## Pd3Cu2Ga4 in C2/m
r2SCAN meta-GGA results
permittivity at 633 nm (ε1): -11
permittivity at 633 nm (ε2): 13

## HfTa2P in Cmcm
r2SCAN meta-GGA results
permittivity at 633 nm (ε1): 3.8
permittivity at 633 nm (ε2): 22

## V6InGa in Pm-3
r2SCAN meta-GGA results
permittivity at 633 nm (ε1): 8.5
permittivity at 633 nm (ε2): 25

## CaPtZnGa2 in Imm2
r2SCAN meta-GGA results
permittivity at 633 nm (ε1): -12
permittivity at 633 nm (ε2): 21

## BaAl2Ge2 in I4/mmm
r2SCAN meta-GGA results
permittivity at 633 nm (ε1): 3.1
permittivity at 633 nm (ε2): 19

## LiCa2Pt4Si3 in P-4m2
r2SCAN meta-GGA results
permittivity at 633 nm (ε1): -7.4
permittivity at 633 nm (ε2): 12

## BiPt3O8 in P63mc
r2SCAN meta-GGA results
permittivity at 633 nm (ε1): 6.1
permittivity at 633 nm (ε2): 1.2

## Ca12Zn6Al in Im-3
r2SCAN meta-GGA results
permittivity at 633 nm (ε1): -12
permittivity at 633 nm (ε2): 8.2

## HfCoSi3 in Cmmm
r2SCAN meta-GGA results
permittivity at 633 nm (ε1): 10
permittivity at 633 nm (ε2): 18

## AgGeS2 in Pmn21
r2SCAN meta-GGA results
permittivity at 633 nm (ε1): 4.5
permittivity at 633 nm (ε2): 2.8

## PdGa6 in Cmcm
r2SCAN meta-GGA results
permittivity at 633 nm (ε1): -26
permittivity at 633 nm (ε2): 32

## HfRhCu2 in I4/mmm
r2SCAN meta-GGA results
permittivity at 633 nm (ε1): 19
permittivity at 633 nm (ε2): 19

## HfPtAg in P4/nmm
r2SCAN meta-GGA results
permittivity at 633 nm (ε1): 11
permittivity at 633 nm (ε2): 13

## Mg2ZrRh4Ga in P4/mmm
r2SCAN meta-GGA results
permittivity at 633 nm (ε1): 1.2
permittivity at 633 nm (ε2): 21

## CaZrRh2 in P4/mmm
r2SCAN meta-GGA results
permittivity at 633 nm (ε1): -3.0
permittivity at 633 nm (ε2): 12

## MgIrGe in P4/nmm
r2SCAN meta-GGA results
permittivity at 633 nm (ε1): 6.5
permittivity at 633 nm (ε2): 18

## Sr2PdZn6 in P-3m1
r2SCAN meta-GGA results
permittivity at 633 nm (ε1): -18
permittivity at 633 nm (ε2): 18

## HfZr2P2 in P4/mbm
r2SCAN meta-GGA results
permittivity at 633 nm (ε1): -0.81
permittivity at 633 nm (ε2): 16

## Y2Pt2Si in C2/c
r2SCAN meta-GGA results
permittivity at 633 nm (ε1): 0.92
permittivity at 633 nm (ε2): 13

## TiNiAu in I4mm
r2SCAN meta-GGA results
permittivity at 633 nm (ε1): 17
permittivity at 633 nm (ε2): 20

## MgAg2 in Cmcm
r2SCAN meta-GGA results
permittivity at 633 nm (ε1): -20
permittivity at 633 nm (ε2): 5.0

## WRh3Zn2 in P4/mmm
r2SCAN meta-GGA results
permittivity at 633 nm (ε1): -2.0
permittivity at 633 nm (ε2): 26

## NbNiPd2 in Pmmn
r2SCAN meta-GGA results
permittivity at 633 nm (ε1): 8.2
permittivity at 633 nm (ε2): 37

## SrLaPd4 in F-43m
r2SCAN meta-GGA results
permittivity at 633 nm (ε1): -2.6
permittivity at 633 nm (ε2): 22

## Zr2Ru3Al in P4/mmm
r2SCAN meta-GGA results
permittivity at 633 nm (ε1): 13
permittivity at 633 nm (ε2): 20

## CaAgAu2 in Pmmn
r2SCAN meta-GGA results
permittivity at 633 nm (ε1): -17
permittivity at 633 nm (ε2): 11

## Ho5NiPb3 in P63/mcm
r2SCAN meta-GGA results
permittivity at 633 nm (ε1): 2.4
permittivity at 633 nm (ε2): 17

## LaIn2Ge in P4/mmm
r2SCAN meta-GGA results
permittivity at 633 nm (ε1): -17
permittivity at 633 nm (ε2): 22

## Mn3Rh in Immm
r2SCAN meta-GGA results
permittivity at 633 nm (ε1): 5.4
permittivity at 633 nm (ε2): 33

## ScRuSn in I4/mmm
r2SCAN meta-GGA results
permittivity at 633 nm (ε1): 14
permittivity at 633 nm (ε2): 21

## Mg8Pd in I4/mmm
r2SCAN meta-GGA results
permittivity at 633 nm (ε1): -31
permittivity at 633 nm (ε2): 19

## CaInSn in P63/mmc
r2SCAN meta-GGA results
permittivity at 633 nm (ε1): 13
permittivity at 633 nm (ε2): 29